| Formula | Space group | System | Theory | Remark | Result |
|---|---|---|---|---|---|
| a single Ru adatom on monolayer 1T-SnS2 | - | - | r2SCAN+rVV10 | this method missed its lab check on metal adatoms; functionals disagree on its spin | adatom adsorption energy, E_ads = E(slab+atom) − E(slab) − E(atom) -4.768 eV |
| O at the Ir(111)/TaN(0001) coincidence interface with Ta-terminated WC-type TaN | - | one solute atom per 1.02 nm², matched at 16:13 surface cells, rotated by 13.9°, TaN strained by 2.7% and 2.7% | r²SCAN | not checked against measurements; an idealized interface, with no sites tried inside the TaN; the host has moments that may be an artifact; the conductor would break within itself first | ΔE_seg (free surface) for a solute moving from a bulk Ir substitutional site onto the Ir fracture surface, negative if bound -3.74 eV |
| InGaZnO4 (amorphous, low density, 5.24 g/cm³) | - | O atom (bonded to 1 In and 2 Zn; 3.10 Å from the defect) at an O vacancy holding two H (charge 0; as two H on metals; the missing O was bonded to 2 Ga and 1 Zn; nearest metals Zn at 1.7 Å, Ga at 2.0 Å, Ga at 2.7 Å, Zn at 2.8 Å and Zn at 3.5 Å) | r²SCAN | not checked against measurements; a learned potential made the glass; includes a lasting rearrangement of the glass; with the core hole its sign may differ | initial-state chemical shift of the O 1s binding energy from its mean in the defect-free film -0.54 eV; defect-induced initial-state shift in the O 1s binding energy of the same atom 0.06 eV |
| tetragonal W5Si3 | No. 140 | W interstitial | r²SCAN | not checked against measurements; its lowest form is W on Si's site plus Si interstitial; a lower path may exist | pressure derivative of the migration enthalpy, ∂H_m/∂p, for jumps within the basal plane 1.7 Å^3; Vineyard prefactor of the jump rate, basal-plane hop 4.7 THz; magnitude of the imaginary frequency at the saddle point for basal-plane migration 2.3 THz |
| NH2NH on (CH3)3CN-precovered Mo(110) (2.9 (CH3)3CN/nm²) | - | 1.75 nm² cell | rev-vdW-DF2 | this method missed its lab check on clean surfaces; the clean surface's cell may differ in width | E_ads − E_ads(clean surface), positive if weaker 0.39 eV |
| reaction Ti(N(CH3)2)* → Ti* + N(CH3)2* on Si-terminated TiSi(210) (axes b < c < a) | - | - | harmonic transition-state theory on optB88-vdW//rev-vdW-DF2 | the same calculation in rev-vdW-DF2 missed its lab check on barriers | decadic logarithm of the forward rate coefficient in s⁻¹ at 200 °C 1.5; decadic logarithm of the forward rate coefficient in s⁻¹ at 300 °C 3.5; decadic logarithm of the forward rate coefficient in s⁻¹ at 400 °C 5.0; base-10 logarithm of the per-site reverse rate constant in s⁻¹ at 300 °C and unit coverages 12.1 |
| diamond cubic Si | Fd-3m | C on Si's site next to interstitial N, in its lowest form at each charge | HSE | - | V_rel (q = 0) -20.7 Å^3; minimum dE_f/dε over defect orientations for biaxial tensile strain in the (001) plane, charge state 0 65 meV/%; max. slope of formation energy vs. (001) biaxial tensile strain across orientational variants of the defect, charge 0 345 meV/%; strain derivative of the defect formation energy for uniaxial stress along [110] (tensile strain positive), charge state 0, minimum over defect orientations 14 meV/%; dE_f/dε for uniaxial stress ∥ [110] (ε > 0 in tension, q = 0, max. over orientations) 227 meV/% |
| α-Al2O3 (0001) (hydroxylated, bridging OH: 15.3 nm⁻²) | - | N atom (in C4H12N2Zr; bonded to 2 C and Zr; accepting an H bond from O; one of 2 alike) of the adsorbed product of the step O-H* + O-Zr(NMe2)3* → (O)2Zr(NMe2)2* + HNMe2 (earlier: Zr(NMe2)4 binds at O-H and loses NMe2 as HNMe2), coverage 0.73 per nm² | r2SCAN on r2SCAN+rVV10 geometries | the product may have lower forms | ground-state partial charge on N from Bader analysis -1.31 e; final-state partial charge on N from Bader analysis, including the charge of the core hole -1.23 e; increase in the adsorbate's Bader electron population with the core hole (an overestimate of the charge transfer) 0.21 |